crystal	symmetry	system	functional	density of states within about 0.4 eV of the Fermi level [states/eV per atom]
Nb2CN	Imm2, No. 44	point defect V_{N} (q = 0), supercell of 32 atoms	r2SCAN meta-GGA	0.470
ordered Ge0.5Si4.5C2	Cm, No. 8	point defect As_{Si} (site 4 of 9), sublattice concentration 1/18	GFN1-xTB (tight binding)	0.190
Li2AuCd	Fm-3m, No. 225	point defect Hg_{Au}, doped with 12.5% mercury	DFT-LDA	0.297
KSrNbPO6	F-43m, No. 216	point defect Sc_{Nb}, sublattice concentration 1/4	DFT (PBEsol)	0.264